Simulation summary

MgHfN2 (R-3m) / optB88-vdW / computed energy gap 1.27 eV
ZrMo2SiC4 (P3m1), +1% biaxial strain in the (10-10) plane, other dimensions held / HSE06 / computed energy gap 0.00 eV
Lu₂S₂Te (P-3m1) / r2SCANh / computed energy gap 2.38 eV
GaBP₂ (P-4m2) / HSE06 / computed energy gap 1.21 eV
PdCu4 (I4/m), +2.25% uniaxial strain along [001], other dimensions held / HSE06 / computed energy gap 0.00 eV
BaAsF (Cmcm), +2% biaxial strain in the (001) plane, other dimensions held / HSE06 / computed energy gap 0.00 eV
BaLaPd₂ (P4/mmm) / PBEsol / computed energy gap 0.00 eV
InScCu₂ (Immm) / HSE12s / computed energy gap 0.00 eV
Mg3ZnSe2Te2 (R3m), on the lattice of Cd3ZnSe2Te2 / HSE06 / computed energy gap 2.06 eV
antiperovskite Ca3SnO (Pm-3m), -4.5% uniaxial strain along [111], other dimensions held / GAM / computed energy gap 0.00 eV
CoPdCu (Imm2) / HSE06 (remark: doubtful: it relaxed to a cell whose proportions differ from the given one's by over 8%) / computed energy gap 0.00 eV
SrLaAuS₃ (Cmcm), constrained to the SrYAuS₃ lattice / HSE06 / computed energy gap 2.47 eV
In₂Ga₂SSe₃ (R3m) / BEEF-vdW / computed energy gap 0.59 eV
CaZn3O4 (Amm2) / PBEsol+D3(BJ) / computed energy gap 1.37 eV
AuCdI₃ (C2/m) / r2SCAN+D3(BJ) / computed energy gap 1.51 eV
β-gallia (C2/m), (001) in-plane biaxial strain of -4.5%, no out-of-plane cell relaxation / optB88-vdW / computed energy gap 2.91 eV; vs observed: unstrained Ga2O3 (C2/m): band gap 4.98 eV